Simulation summary

LAK on r2SCAN geometries run on non-crystalline InGaZnO4, O atom (bonded to 2 In and 1 Ga; to 3 In and 1 Ga without the defect; 2.24 Å from the defect) at an O vacancy (charge +2; the missing O was bonded to 3 In and 1 Ga; nearest metals In at 2.1 Å, Ga at 2.3 Å, In at 2.5 Å, In at 3.0 Å and Ga at 3.3 Å) (remark: such values missed their lab check; a learned potential made the glass; includes a lasting rearrangement of the glass) finished: quadrupole coupling C_Q of ¹⁷O = 5.81 MHz